DFT results

According to r2SCAN meta-GGA, an O atom (bonded to 3 In and 1 Ga; 3.99 Å from the defect) at interstitial H (charge -1; as H on metal; nearest metals Zn at 1.7 Å, Zn at 1.8 Å, In at 2.6 Å, In at 2.9 Å and Ga at 3.0 Å) in a-InGaZnO (In:Ga:Zn = 5:1:6) (remark: such values missed their lab check; a learned potential made the glass; usually not the lowest form at this charge) has a quadrupole coupling C_Q of ¹⁷O of -4.74 MHz and a field-gradient asymmetry η of 0.27.

According to r2SCAN meta-GGA, an O atom (bonded to 3 In; 2.04 Å from the defect) at interstitial H (charge -1; as a hydroxyl; nearest metals In at 2.6 Å, In at 2.7 Å, In at 2.8 Å, In at 2.9 Å and In at 3.1 Å) in amorphous ternary oxide containing indium and gallium in a mole ratio of 3 to 1 (remark: such values missed their lab check; a learned potential made the glass; it may ionize in a larger cell; metals trap two of the electrons, and in HSE06 such forms are almost never as stable as charge +1) has a quadrupole coupling C_Q of ¹⁷O of 3.77 MHz and a field-gradient asymmetry η of 0.29.

At the LAK on r2SCAN geometries level, an O atom (bonded to 2 In and 1 Ga at 1.86 to 2.15 Å) in a-InGaZnO (In:Ga:Zn = 10:1:1) (non-defective cell, melt-quench realization 2) (remark: such values missed their lab check; a learned potential made the glass) shows a quadrupole coupling C_Q of ¹⁷O of 3.81 MHz.

According to LAK on r2SCAN geometries, an O atom (bonded to 2 In, 1 Ga and 1 Zn; 3.59 Å from the defect) at an O vacancy holding one H (charge +1; as H on metal; the missing O was bonded to 2 In and 1 Zn; nearest metals In at 2.1 Å, In at 2.1 Å, Zn at 2.3 Å, Ga at 2.9 Å and Zn at 3.1 Å) in amorphous InGaZnO4 (remark: such values missed their lab check; a learned potential made the glass; the structure isn't a minimum in HSE06) has a quadrupole coupling C_Q of ¹⁷O of -2.72 MHz.

At the LAK on r2SCAN geometries level, an O atom (bonded to 3 In and 1 Zn; 2.97 Å from the defect) at an O vacancy holding two H (charge +2; as one H on metal and a hydroxyl; the missing O was bonded to 1 In and 2 Ga; nearest metals Ga at 2.0 Å, In at 2.0 Å, Ga at 2.5 Å, Zn at 3.5 Å and Ga at 3.5 Å) in amorphous In-Ga-Zn oxide (In:Ga:Zn = 2:3:1) (remark: such values missed their lab check; a learned potential made the glass) shows a quadrupole coupling C_Q of ¹⁷O of 1.23 MHz.

At the LAK on r2SCAN geometries level, an O atom (bonded to 1 In and 2 Ga at 1.86 to 2.19 Å) in a-InGaZnO (In:Ga:Zn = 1:2:1) (non-defective cell, melt-quench realization 1) (remark: such values missed their lab check; a learned potential made the glass) shows a quadrupole coupling C_Q of ¹⁷O of 4.46 MHz.

At the LAK on r2SCAN geometries level, an O atom (bonded to 2 In and 1 Ga; 1.84 Å from the defect) at an O vacancy holding two H (charge +2; as one H on metal and a hydroxyl; the missing O was bonded to 3 In; nearest metals In at 1.9 Å, In at 2.1 Å, In at 2.3 Å, In at 3.1 Å and Ga at 3.3 Å) in a-InGaZnO (In:Ga:Zn = 2:1:1) (remark: such values missed their lab check; a learned potential made the glass; the sign means little, as η is near 1) shows a quadrupole coupling C_Q of ¹⁷O of 3.09 MHz.

At the LAK on r2SCAN geometries level, an O atom (of a hydroxyl; neighbours Zn at 2.08 Å (which has 5 O), In at 2.27 Å (6 O), In at 2.31 Å (4 O); H at 0.976 Å; 0.98 Å from the defect) at interstitial H (charge -1; as a hydroxyl; nearest metals Zn at 2.3 Å, In at 2.4 Å, In at 2.7 Å, In at 2.8 Å and In at 3.0 Å) in amorphous In-Ga-Zn oxide (In:Ga:Zn = 3:1:2) (remark: such values missed their lab check; a learned potential made the glass; metals trap two of the electrons, and in HSE06 such forms are almost never as stable as charge +1; includes a lasting rearrangement of the glass) shows a quadrupole coupling C_Q of ¹⁷O of -6.21 MHz and a field-gradient asymmetry η of 0.22.